Computed values

## monoclinic NaBiCd2Cl8 (No. 10)
r²SCAN+rVV10 results
Bi 6s PDOS per atom integrated over occupied states: 2.0
occupied Bi 6s band center relative to the valence band maximum: -8.89 eV
Bi 6p PDOS per atom integrated over occupied states: 1.8
Cd 4d PDOS per atom integrated over occupied states: 10
occupied Cd 4d band center relative to the valence band maximum: -6.76 eV
Cl 3p PDOS per atom integrated over occupied states: 5.6

## SrNi2Zn (R-3m)
r2SCAN results
Ni 3d PDOS per atom integrated over occupied states: 9.1
occupied Ni 3d band centre relative to EF: -1.59 eV
Zn 3d PDOS per atom integrated over occupied states: 10
occupied Zn 3d band centre relative to EF: -7.21 eV

## Cs2V3MoF12 (R-3m)
r²SCAN+U results
F 2p PDOS per atom integrated over occupied states: 5.7
occupied F 2p band centre relative to EF: -6.66 eV

## monoclinic SnC2O4 (No. 15)
r²SCAN+rVV10 results
Sn 5s PDOS per atom integrated over occupied states: 1.8
occupied Sn 5s band center relative to the valence band maximum: -3.51 eV
Sn 5p PDOS per atom integrated over occupied states: 1.1
occupied Sn 5p band center relative to the valence band maximum: -3.65 eV
C 2p PDOS per atom integrated over occupied states: 1.9
occupied C 2p band center relative to the valence band maximum: -7.35 eV

## La6FeIn2 (P-62m)
r2SCAN results
In 5s PDOS per atom integrated over occupied states: 1.2
occupied In 5s band centre relative to EF: -5.14 eV
In 5p PDOS per atom integrated over occupied states: 2.2
occupied In 5p band centre relative to EF: -1.03 eV

## tetragonal Ti5Ga2Sb (No. 140)
r2SCAN results
Sb 5s PDOS per atom integrated over occupied states: 1.5
occupied Sb 5s band centre relative to EF: -10.54 eV
Sb 5p PDOS per atom integrated over occupied states: 3.8
occupied Sb 5p band centre relative to EF: -3.86 eV

## Pd2Au3 (Cmcm)
r2SCAN results
Pd 4d PDOS per atom integrated over occupied states: 9.4
occupied Pd 4d band centre relative to EF: -2.05 eV
Au 5d PDOS per atom integrated over occupied states: 9.7
occupied Au 5d band centre relative to EF: -3.97 eV

## monoclinic La3ZnAl3 (No. 12)
r2SCAN results
La 5d PDOS per atom integrated over occupied states: 2.2
occupied La 5d band centre relative to EF: -1.50 eV
La 4f PDOS per atom integrated over occupied states: 0.1
occupied La 4f band centre relative to EF: -0.99 eV
Zn 3d PDOS per atom integrated over occupied states: 9.9
occupied Zn 3d band centre relative to EF: -7.16 eV